Simulation summary

According to transition-state theory on r2SCAN+rVV10, the reaction O-GaEt2* + NH3 → O-GaEt(NH2)* + C2H6 (co-reactant's ligand exchange; following O-H* + GaEt3 → O-GaEt2* + C2H6; the grafted Ga is bonded to one O and one OH of the surface) on hydroxylated α-cristobalite SiO₂(101) with 4.9 single silanols per nm² (surface supercell of 1.63 nm²) (remark: this method missed its lab check on barriers) has a log10 of the rate coefficient in s⁻¹ for crossing the barrier out of the adsorbed state at 400 °C of 4.1.
At the transition-state theory on HSE06-D3(BJ)//r2SCAN+rVV10 with a CCSD(T) cluster correction level, the reaction Cl* + H* → HCl(g) (recombinative desorption) at two neighbouring rebonded atoms at a step's foot (Si-Cl and Ge-H) on otherwise Cl-terminated Si(001)-(2×1) with rebonded SB steps (surface supercell of 4.73 nm²) (remark: r2SCAN+rVV10 missed its lab check on barriers; the products lie above the transition state; the saddle may be that of another motion) shows a log10[k(400 °C)/s⁻¹] of -4.3, a log10[k(600 °C)/s⁻¹] of 0.0, a log10[k(800 °C)/s⁻¹] of 2.6 and a log10[k(1000 °C)/s⁻¹] of 4.5.
At the transition-state theory on ωB97M-V//r2SCAN+rVV10 with a CCSD(T) cluster correction level, the etch step (*Si)SiF3 → *SiF + SiF2(g) (SiF2 leaving; once the site has reacted with 2 F2) on Si(100)-(2×1), with one F on each dimer atom (1.18 nm² cell) (remark: r2SCAN+rVV10 missed its lab check on barriers; the products lie above the transition state) shows a lg(k/s⁻¹) for passage over the barrier at 25 °C of -27.8, a lg(k/s⁻¹) for passage over the barrier at 250 °C of -10.2 and a lg(k/s⁻¹) for passage over the barrier at 600 °C of -0.9.